{"formula": "Ba2YAg5Se6", "sg": "C2/m, no. 12", "xc": "r2SCAN+rVV10", "1D u_rms(Ag) at 0 K [Å]": 0.051, "1D u_rms(Ba) at 0 K [Å]": 0.041, "1D u_rms(Y) at 0 K [Å]": 0.042, "1D u_rms(Se) at 0 K [Å]": 0.044}
{"formula": "Mg2TeS", "sg": "R3m", "xc": "r2SCAN + spin-orbit coupling", "thermopower of the undoped material at 900 K assuming DOS-proportional scattering [μV/K]": -966}
{"formula": "Ca2Pd3O8", "sg": "C2/m, no. 12", "case": "at 600 K", "xc": "r2SCAN", "phonon frequency below which 50% of the heat is carried for a grain size of 100 nm [cm⁻¹]": 98, "phonon frequency below which 90% of the heat is carried for a grain size of 100 nm [cm⁻¹]": 233}
{"formula": "AsO2", "sg": "Pnma, no. 62", "xc": "r2SCAN+rVV10", "phonon free energy at 50 K [meV atom⁻¹]": 74, "phonon free energy at 100 K [meV atom⁻¹]": 72, "phonon free energy at 200 K [meV atom⁻¹]": 62, "phonon free energy at 298 K [meV atom⁻¹]": 45, "phonon free energy at 600 K [meV atom⁻¹]": -43, "phonon free energy at 1000 K [meV atom⁻¹]": -213}
{"formula": "Ca3PN", "sg": "Pm-3m", "case": "electrons", "xc": "HSE06 + spin-orbit coupling", "highest power factor normalised by the relaxation time at 300 K [×10¹⁰ W/(m K² s)]": 5.5, "highest power factor normalised by the relaxation time at 600 K [×10¹⁰ W/(m K² s)]": 15, "highest power factor normalised by the relaxation time at 900 K [×10¹⁰ W/(m K² s)]": 28}
{"formula": "Ba2RhNbO6", "sg": "Fm-3m, no. 225", "case": "at 300 K", "xc": "r2SCAN", "median mean free path of heat-carrying phonons [nm]": 56, "v_median of heat-carrying phonons [km/s]": 3.1, "median heat-carrier lifetime [ps]": 11}
{"formula": "Bi2NiO6", "sg": "Pnnm, no. 58", "xc": "r2SCAN+U", "1D u_rms(Bi) at 0 K [Å]": 0.027, "1D u_rms(Ni) at 0 K [Å]": 0.039, "1D u_rms(O) at 0 K [Å]": 0.057}
{"formula": "CaMg2F6", "sg": "C2/m, no. 12", "case": "hole carriers", "xc": "HSE06 + spin-orbit coupling", "remark": "The holes are so heavy that they may hop rather than move in bands, which the calculation assumes", "highest power factor normalised by the relaxation time at 300 K [×10¹⁰ W/(m K² s)]": 13, "highest power factor normalised by the relaxation time at 600 K [×10¹⁰ W/(m K² s)]": 13, "highest power factor normalised by the relaxation time at 900 K [×10¹⁰ W/(m K² s)]": 13}